First-principles data

NiPdGeSi, slab cut parallel to the (100) plane, ca. 8 Å thick, in the ordered crystal's own setting, outermost Ge sites occupied by Pt; r2SCAN; workfunction: 4.88 eV
Mo, (001) film, about 8 Å thick, with Ag for the outermost Mo; MS2; workfunction: 4.50 eV
monoclinic PtSnS4 [No. 10], isolated sheet, 1L nanosheet; PBE+D3(BJ); harmonic average of the effective mass of holes over crystal directions: 0.476 m_e
Mn3FeTe4 [P-3m1]; SevenNet-0 (machine-learned potential); lowest q = 0 optical phonon frequency ν_opt (minus sign if imaginary): 53.30 cm-1
TiSiO4 [F-43m], neutral Ti vacancy, 24-atom cell; PBEsol; average nearest-neighbor outward relaxation at the defect site: 0.137 Å; greatest distance moved by any host atom: 0.726 Å
orthorhombic IrRhO4 [No. 65]; PBEsol; electronic DOS in a window of about ±0.2 eV centered on the Fermi energy: 0.513 states/eV per atom; G_H: 102.4 GPa; Hill-averaged Young's modulus: 273.9 GPa
cubic Ti2C (dititanium carbide) [No. 227], (001) face, 8.6-Å-thick slab; PBE (remark: doubtful: it includes the strain energy of another functional's geometry); surface formation energy: 1.92 J/m2
tetragonal Pt5NiFe2 [No. 139]; BLYP (remark: doubtful: it includes the strain energy of another functional's geometry); ΔH_f: -0.12 eV atom⁻¹